First-principles data

When [Ce(C₇H₃NO₄)(H₂O)₆]+ in water (capped square antiprismatic, doublet, ligand bound by 2 carboxyl O and 1 ring N; ligand, in any protonation state: dipicolinate) is calculated with B3LYP-D4/C-PCM with no outer waters, the shortest Ce–ligand bond distance among the carboxyl O donors is 2.461 Å, the longest Ce–O coordination bond length to a carboxyl donor atom is 2.476 Å, the Ce–N(ring) bond length is 2.611 Å, the shortest cerium–water bond length is 2.613 Å and the longest Ce–O(aqua) distance is 2.651 Å.
We ran DD-PBE0 on HSE06 geometries on the W_Hf-Vac_Hf associate in monoclinic HfO₂ (charge -3, spin 1/2, about C1 symmetry, nucleus: W with 7 O at 1.81 to 2.31 Å, part of the defect and with the most spin) (remark: transition-metal guests' couplings missed their lab check; the orbital term is left out, and may be large; the isotropic part lacks core polarization) and found that its dipolar hyperfine constant T(¹⁸³W) (A∥ = A_iso + 2T) is -33.5 MHz.
We ran r2SCAN+rVV10 on r2SCAN geometries on (0001) cleavage through a layer of substitutional Os on Ru sites in Ru (space group #194) (3.95 Os per nm² or 1 per 4 primitive cells of the plane, neutral cell, cut between atomic planes 2.13 Å apart) (remark: not checked against measurements) and found that its rigid ΔW_sep per Os atom (doped minus pure crystal) is 0.12 eV, its σ_max of the rigid traction–separation curve (estimated at the r²SCAN peak position) is 42.9 GPa and its relative shift of the maximum traction from the pure-crystal value, estimated at the opening of maximum traction in r2SCAN is 2.1 %.
When a Ga atom (with a share of the trapped electrons; neighbours O at 1.89, 1.89 and 1.93 Å; H at 2.02 Å; nearest metal In at 2.70 Å; 1.59 Å from the defect) at an O vacancy holding one H (charge -1; as H on metal; the missing O was bonded to 1 In and 2 Ga; nearest metals Ga at 1.6 Å, Ga at 2.0 Å, In at 2.2 Å, Ga at 3.3 Å and Ga at 3.3 Å) in indium gallium oxide (amorphous, 1 In per 5 Ga) is calculated with LAK on r2SCAN geometries (remark: such values missed their lab check; a learned potential made the glass; metals trap two of the electrons, and in HSE06 such forms are almost never as stable as charge +1), the ⁷¹Ga C_Q is 25.2 MHz and the quadrupole asymmetry parameter η is 0.21.
We ran RPBE on an isolated Au adatom on Ag(111) under 1.5% biaxial tensile strain (remark: the same calculation in r2SCAN+rVV10 missed its lab check on metal adatoms) and found that its E_ad, free-atom reference (negative for exothermic adsorption) is -2.180 eV.
When the reaction cyclo[CH2CH2CH2CHCH2CH2CHCH]* → cod* + H* on Al/Cu-terminated η2-CuAl(001) (axes b < c < a) (cod: 1,5-cyclooctadiene) is calculated with RPBE//rev-vdW-DF2, the activation barrier relative to the adsorbed reactant is 1.54 eV.
When a C atom (bonded to O and Co; one of 2 alike) of intact adsorbed CoCp(CO)2 on dried amorphous SiO2, with strained, exposed Si and 1.4 free OH per nm² (coverage 0.69 per nm²) is calculated with r2SCAN on r2SCAN+rVV10 geometries (remark: one small patch, and a learned potential made the glass; the surface is metastable, as it has a lower form; at best metastable, as a reacted form is lower; less sure, as electrons probably drifted into a level that the hole pulls down), the Q_Bader of C (final state, incl. core-hole charge) is 0.47 e and the ΔN_Bader of the adsorbate (core-hole state minus ground state, overestimates charge transfer) is 0.19.
When an Ag_Hf center in ZrHfO₄ (space group #7) (net spin 1 μB at charge 0 and 0 μB at charge -1) is calculated with HISS (remark: such values missed their lab check), the free-to-bound emission linewidth at 0 K (electron capture in charge state 0) is 0.65 eV.
We ran HSE06 on a Se_O center in c-In₂O₃ (net spin 1 μB at charge +5 and 0 μB at charge +4) (remark: it has rearranged away from the named sites; one charge is never the lowest (negative U); an unsure charge correction; the host itself traps this carrier about as well) and found that its charge-state transition level (5+/4+) referenced to the VBM is 0.14 eV and its charge-state transition level (5+/4+) under the CBM is 2.47 eV.
We ran RPBE//rev-vdW-DF2 on CF₃CCHC(CF₂)O* → CF₂CCHC(CF₂)O* + F* on θ-CuAl₂(101) (Al/Cu-terminated) (remark: not checked against measurements) and found that its ΔE_r (each adsorbed species calculated separately) is -1.52 eV.
We ran r2SCAN+rVV10 on r2SCAN geometries on the recoil ejection of Br from the surface of pristine Al(110) after an uptake of 17.8 Br atoms nm⁻² (kick along the outward normal to the Br atom, which has 1 Br-Al bond to the surface and is outermost, 0.90 nm² cell at 0 K) (remark: the same calculation in r2SCAN missed its lab check on differences between elements' cohesive energies) and found that its unrelaxed removal energy of neutral Br (all atoms fixed) is 4.04 eV.
We ran TASK on near-interfacial V_N (H added) in Si₂N₂O/Si(001) (0.2 Å into the Si from interface 1) (remark: one site in one model; one charge is only metastable; the defect moves or rebonds away from this site; includes a wider rearrangement of the stack; the same calculation in HSE06 missed its lab check) and found that its E_t − E_v (+1/0), Si is -0.80 eV.